rhombohedral intermetallic Lu$_6$MgPt$_7$(8$\bar{3}$$\bar{5}$2) slab in R$\bar{3}$, No. 148; DFT-r2SCAN; surface energy 1.4 J/m²
tetragonal LiBiMgO$_4$ (lithium bismuth magnesium oxide) in P4$_1$22, No. 91, (001) slab; r2SCAN+rVV10; surface energy 1.1 J/m²
monoclinic Cu$_6$Au$_3$Ge (copper gold germanide) in P2$_1$/m, No. 11, (101) slab; DFT-r2SCAN; surface energy 1.0 J/m²
hexagonal intermetallic LaNi$_2$Al$_3$(11$\bar{2}$1) slab in P6/mmm, No. 191, spin polarisation off; DFT-r2SCAN; surface energy 1.5 J/m²
tetragonal MnNi$_{12}$Ga$_2$Sb (manganese nickel gallium antimonide) in I4/mmm, No. 139, (110) slab; DFT-r2SCAN; surface energy 2.1 J/m²
rhombohedral CoNi$_6$N (cobalt nickel nitride) in R$\bar{3}$, No. 148, (01$\bar{1}$2) slab; DFT-r2SCAN; surface energy 2.2 J/m²
hexagonal intermetallic RuIr$_2$Zn$_9$(21$\bar{3}$0) slab in P6$_3$/mmc, No. 194; DFT-r2SCAN; surface energy 1.3 J/m²
hexagonal intermetallic HfTaMn$_4$(10$\bar{1}$2) slab in P$\bar{6}$m2, No. 187; DFT-r2SCAN; surface energy 2.5 J/m²
cubic Sc$_3$Ni$_6$Si$_2$ (scandium nickel silicide) in Im$\bar{3}$m, No. 229, (100) slab, spin polarisation off; DFT-r2SCAN; surface energy 2.0 J/m²
Mg7Si6PoF42 in R-3, (3-2-12) surface; DFT-r2SCAN (remark: perhaps lowered by a distortion); surface energy 0.8 J/m²
monoclinic TiVO$_4$(OH) in Cc, No. 9, (110) slab; r2SCAN+U+rVV10; surface energy 0.7 J/m²
Ni13Pt11 in I4/mmm, (103) surface; DFT-r2SCAN; surface energy 1.8 J/m²